Calculated properties

Within rev-vdW-DF2//r2SCAN+rVV10, MoO2Cl2 adsorbed on a full inhibitor layer of (dimethylamino)trimethylsilane (bound by SiMe3(NMe2) → SiC5H14N* + ½ H2; 1.9 per nm²), less one molecule per cell, on bare Ru(0001) (1.57 nm² cell) (remark: not checked against measurements) is found to have an adsorption energy of the intact molecule, negative when bound of -3.08 eV.

Within r2SCAN+rVV10, H2 adsorbed on amorphous SiO$_{2}$ surface with 4.1 OH groups per nm² after Ru(tmm)(CO)$_{3}$ reacts with O-H* to form O-Ru(CO)$_{3}$(tmm·H)* (slab cell with a surface area of 1.45 nm²) (remark: not checked against measurements; one patch of a glass that a learned potential made; the slab has a lower form) is found to have an adsorption energy of the intact molecule, negative when bound of -0.09 eV.

Within optB88-vdW//r2SCAN+rVV10, bis(ethylbenzene)molybdenum adsorbed on a full inhibitor layer of ethanol (bound by EtOH → C2H5O* + ½ H2; 6.7 per nm²), less one molecule per cell, on bare W(110) surface (slab cell with a surface area of 1.48 nm²) (remark: not checked against measurements; a better pose may have been missed; the reference layer relaxed to a lower form) is found to have an adsorption energy of the intact molecule, negative when bound of -0.66 eV.

Within r2SCAN+rVV10, bis(cyclopentadienyl)dimethylhafnium adsorbed on amorphous Si$_{3}$N$_{4}$ with surface densities of 4.3 NH$_{2}$ and 4.3 NH per nm² (slab cell with a surface area of 1.16 nm²) (remark: not checked against measurements; one patch of a glass that a learned potential made; the slab has a lower form) is found to have an adsorption energy of the intact molecule, negative when bound of -0.86 eV.

RuO4 adsorbed on a full inhibitor layer of aniline (bound by aniline → C6H6N* + ½ H2; 5.4 per nm²), less one molecule per cell, on bare Cu(111) (1.48 nm² cell) was studied in r2SCAN+rVV10 (remark: not checked against measurements; it binds more strongly between the inhibitors; the adsorbed precursor is ionized, so this holds only at about one per cell), where its adsorption energy of the intact molecule, negative when bound equals -0.69 eV.

Mo(CO)6 adsorbed on TiN(111) fully covered by F atoms sitting where the next N layer would be (slab cell with a surface area of 0.93 nm²) was studied in optB88-vdW//r2SCAN+rVV10 (remark: not checked against measurements), where its adsorption energy of the intact molecule, negative when bound equals -0.50 eV.

Within HSE06-D3(BJ)//r2SCAN+rVV10, (benzene)(1,3-cyclohexadiene)ruthenium adsorbed on a-HfO$_{2}$ with a surface OH coverage of 6.7 per nm² (slab cell with a surface area of 1.19 nm²) (remark: not checked against measurements; one patch of a glass that a learned potential made) is found to have an adsorption energy of the intact molecule, negative when bound of -1.52 eV.

Within optB88-vdW//r2SCAN+rVV10, pyrrole adsorbed on bare Mo(110) surface (slab cell with a surface area of 1.12 nm²) (remark: not checked against measurements) is found to have an adsorption energy of the intact molecule, negative when bound of -2.12 eV.

Tricarbonyl(trimethylenemethane)ruthenium adsorbed on a-Al$_{2}$O$_{3}$ with 7.2 F/nm² (slab cell with a surface area of 1.11 nm²) was studied in optB88-vdW//r2SCAN+rVV10 (remark: not checked against measurements; one patch of a glass that a learned potential made; the slab has a lower form), where its adsorption energy of the intact molecule, negative when bound equals -1.22 eV.